{"formula": "a-InGaZnO (In:Ga:Zn = 1:3:2)", "case": "O atom (bonded to 2 Ga and 1 Zn; 2.52 Å from the defect) at an O vacancy holding one H (charge -1; as H on metal; the missing O was bonded to 1 In and 2 Ga; nearest metals Ga at 1.5 Å, Ga at 1.7 Å, In at 2.7 Å, Zn at 3.1 Å and In at 3.5 Å)", "xc": "r²SCAN", "remark": "such values missed their lab check; a learned potential made the glass; metals trap two of the electrons, and in HSE06 such forms are almost never as stable as charge +1", "C_Q(¹⁷O) [MHz]": 5.34, "electric field gradient asymmetry parameter": 0.46}
{"formula": "o-Hf0.5Zr0.5O2(100)/a-Al2O3 heterostructure", "case": "O atom (bonded to 3 Al at 1.75 to 2.01 Å; 2.0 Å into the amorphous Al2O3 from the interface) in a stack", "xc": "r²SCAN ΔSCF on HSE06 geometries", "remark": "atoms' shifts narrowly missed their lab check; one small model of the interface; the alloy is an ordered stand-in; includes this model's interface dipole", "O 1s core-level shift (CLS) from the average BE inside the orthorhombic Hf0.5Zr0.5O2 layer [eV]": 0.37}
{"formula": "gaseous CuCp(CNMe)", "case": "name: (cyclopentadienyl)(methyl isocyanide)copper", "xc": "B2GP-PLYP-D3(BJ)//ωB97X-D3(BJ)", "remark": "not checked against measurements; the ion is at best metastable; a dipole-bound anion wouldn't show in this basis", "adiabatic electron affinity [eV]": -0.18}
{"formula": "amorphous In-Ga mixed oxide with a molar In-to-Ga ratio of 1:1", "case": "Ga atom (bonded to 4 O; 2.77 Å from the defect) at interstitial H (charge -1; as a hydroxyl; nearest metals In at 2.6 Å, In at 2.7 Å, Ga at 2.8 Å, In at 2.8 Å and In at 3.0 Å)", "xc": "r²SCAN", "remark": "not checked against measurements; a learned potential made the glass; the structure isn't a minimum in HSE06; metals trap two of the electrons, and in HSE06 such forms are almost never as stable as charge +1; includes a lasting rearrangement of the glass; without the cell's charged background, about 0.2 eV higher per unit of positive charge; with the core hole its sign may differ", "initial-state contribution to the Ga 1s binding energy shift from the average over Ga atoms in the defect-free film [eV]": -0.07, "initial-state Ga 1s core-level shift (CLS) from the same atom's binding energy in the pristine structure [eV]": 0.07}
{"formula": "gas-phase reaction CrO2(OH)2 → CrO2(OH) + OH", "xc": "a collision-limit estimate on CCSD(T)//PBE0-D3(BJ)", "remark": "not checked against measurements; a large T1 diagnostic", "log10 k∞ (s⁻¹), upper bound, 200 °C": -18.5, "log10 k∞ (s⁻¹), upper bound, 300 °C": -12.0, "log10 k∞ (s⁻¹), upper bound, 400 °C": -7.5}
{"formula": "gas-phase dissociative ionization e⁻ + TaCl(OEt) → Ta(OEt)⁺ + Cl + 2 e⁻", "xc": "PBE0-D3(BJ)//ωB97X-D3(BJ)", "remark": "not checked against measurements; a ground state's spin is unsure", "Eth (thermochemical, 0 K) [eV]": 11.66}
{"formula": "F on O's site in amorphous Ga-Zn oxide (Ga:Zn = 1:1)", "case": "at an O site originally bonded to Ga at 1.84 Å, Ga at 1.86 Å, Zn at 1.94 Å", "xc": "HISS", "remark": "a learned potential made the glass; not checked against measurements; one site in one model", "energy change on filling the oxygen vacancy from ½F2 (charge 0 before and +1 after, Fermi level at the conduction band edge, negative if favourable) [eV]": -3.45, "energy change on filling the oxygen vacancy from ½F2 (charge +2 before and +1 after, Fermi level at the conduction band edge, negative if favourable) [eV]": -5.23}
{"formula": "wurtzite polymorph of AlN", "case": "(0001) film at -2% biaxial strain", "xc": "PBEsol", "remark": "the same calculation in r2SCAN+rVV10 missed its lab check", "in-plane optical dielectric constant (perpendicular to c)": 4.49, "ε∞ parallel to c": 4.77}
{"formula": "two MnP-type NiSi(010) crystals separated by 7 atomic planes of rock-salt TaN(111) with N termination", "case": "listed from the bottom up, matched at 3:10:3 surface cells, strained by up to 2.3%, each crystal's close-packed rows turned from the last one's by 7° then 7°", "xc": "r²SCAN + Landauer transport", "remark": "this method missed its lab check on sharp joins of pure metals; an idealized interface; a layer is distorted or partly rebuilt", "ASR (area-specific resistance) [fΩ m²]": 8.05, "mean electron reflectance [%]": 81.6, "areal Landauer conductance [×10¹⁵ S/m²]": 0.1014}
{"formula": "hexagonal 4H polymorph of LaYO3", "case": "stress-free, space group Cc", "xc": "r²SCAN+rVV10", "remark": "not checked against measurements; the 4H hexagonal cell is probably only metastable; the 4H hexagonal cell is partly reconstructed; the 4H hexagonal cell's phonons weren't tested", "smallest unit-cell parameter [Å]": 5.903, "intermediate unit-cell dimension [Å]": 6.203, "maximum cell edge length, max(a, b, c) [Å]": 10.228, "formula-unit volume [Å³]": 82.35, "maximum displacement d_max from ideal sites [Å]": 1.74}
{"formula": "zinc-blende-type GaN alloyed with Mg and Ti at cation fractions of 16.7% and 16.7%, respectively", "case": "stress-free, one quasi-random Ga32Mg8Ti8N48 cell", "xc": "HSE06 on r²SCAN+rVV10 geometries", "remark": "this method missed its lab check", "computed energy gap (counting any defect levels) [eV]": 3.09}
{"formula": "hydroxylated m-HfO2(-111) with terminal and bridging OH coverages of 2.3 and 2.3 nm⁻²", "case": "surface O atom (bonded to Hf, and to Hf of the adsorbate; 0.3 Å above the adsorbate-free surface's top heavy atom; one of 2 alike) beside the adsorbed product of the step O-H* + (O)2Hf(NMe2)2* → (O)3Hf(NMe2)* + HNMe2 (earlier: Hf(NMe2)4 binds at O-H and loses NMe2 as HNMe2, then the grafted group loses NMe2 as HNMe2 to another O-H), coverage 0.76 per nm²", "xc": "HSE06 ΔSCF on r²SCAN+rVV10 geometries", "remark": "its lab check passed, but had no case like this; the product may have lower forms", "O 1s core-electron binding energy (CEBE) from the adsorbate-free substrate's vacuum level on a scale anchored to one measured line [eV]": 534.31, "O 1s binding energy shift relative to the substrate peak [eV]": -0.88}
{"formula": "aqueous cleavage of the Zn-O bond of Zn(OH)(H2O)2-OIn(OH)2(H2O) (a cluster model of an oxide of In, Ga, Zn or Sn, such as IGZO or ITO) by oxalic acid", "case": "3 further explicit waters, etchant at 1 mol/L, an alternative to the lowest path found, a path on which the metal first binds the new group", "xc": "r²SCAN-D4/SMD//B3LYP-D4", "remark": "this method missed its lab check; the vibrations don't confirm a saddle; the metal has fewer neighbors than in many solids, so may react far more easily than its film; the metal may hold too few waters; ωB97M-V's barriers on metals are below measured ones; forms with a further bridge, which can be much lower, were left out", "effective activation Gibbs energy at 25 °C (maximum rise above the lowest preceding minimum, reactants included) [kJ mol⁻¹]": 44.2}
{"formula": "β-Ga2O3", "sg": "C2/m, #12", "case": "Zn at the Ga position (ZnGa), charge 0, spin 1/2, on the Ga site with 4 O at a mean 1.84 Å, about Cs symmetry, nucleus: Ga with 6 O at 1.93 to 2.14 Å, 4.7 Å from the atom with the most spin, mean of 2 alike", "xc": "r²SCAN on HSE06 geometries", "remark": "the isotropic part lacks core polarization; in a test radical the isotropic part was over 25% off the all-electron value", "⁶⁹Ga isotropic hyperfine coupling [MHz]": -5.37, "axial hyperfine coupling constant b of ⁶⁹Ga (with A∥ = a + 2b) [MHz]": 0.38}
{"formula": "MgAl2O4 glass", "case": "reaction Mg-O + H2O → Mg-OH + H-O of one molecule with one Mg-O bond, at one 2.08 Å bond picked as typical, with the attacked Mg bonded to 5 O, and the leaving O to 1 Al and 3 Mg at angles of 89°, 109° and 128° to the bond", "xc": "r²SCAN+rVV10", "remark": "barely checked against measurements; a learned potential made the glass; other bonds change too; probably about 0.2 eV too low, to judge by coupled cluster on molecules; the search is unsure in glasses with a metal; includes the molecule's move from another atom, where it may react more easily", "activation barrier ΔE‡ referenced to the molecule's most stable precursor state at the bond [eV]": 0.84}
{"formula": "reduced-density amorphous InGaZnO4 (ρ = 5.24 g cm⁻³)", "case": "Zn atom (neighbours O at 1.90, 1.98 and 2.06 Å; H at 1.62 Å; nearest metal Zn at 2.77 Å; 1.62 Å from the defect) at an O vacancy holding two H (charge 0; as two H on metals; the missing O was bonded to 2 In and 2 Zn; nearest metals In at 1.9 Å, In at 2.2 Å, Zn at 2.3 Å, Zn at 2.3 Å and Ga at 3.4 Å)", "xc": "r²SCAN", "remark": "not checked against measurements; a learned potential made the glass; with the core hole its sign may differ", "initial-state contribution to the Zn 1s binding energy shift from the average over Zn atoms in the defect-free film [eV]": 0.33, "initial-state Zn 1s core-level shift (CLS) from the same atom's binding energy in the pristine structure [eV]": 0.40}